When a free-standing (101) film of 3 cation layers cut from tetragonal (P42/nmc) Hf0.5Zr0.5O2 (indexed on a 3.6 × 3.6 × 5.2 Å cell, Hf and Zr in alternate planes, in-plane lattice relaxed, with areas as cut, bare) is calculated with r2SCAN+rVV10 (remark: not checked against measurements; the film left that phase as it relaxed, and what it became depends on the search), the mean bond length in cation plane 1 from each surface, averaged over both sides is 2.162 angstrom and the mean bond length in cation plane 2 from each surface, averaged over both sides is 2.161 angstrom.
We ran HISS on V$_\text{Ga}$ in InGaZnO$_{4}$ (P2/m) (ordered cations, spin moment of 0 μB in the -1 charge state and 1 μB in the -2 charge state, with the -1 state in a metastable geometry) (remark: one charge is never the lowest (negative U); the same atoms are lower as another defect; a lower electronic state was found; one charge would lose its carrier to a band; such values missed their lab check) and found that its vertical luminescence energy for conduction-band electron capture, initial defect charge -1 is 3.39 eV and its optical ionization energy (vertical) for hole detrapping from charge -1 is 0.65 eV.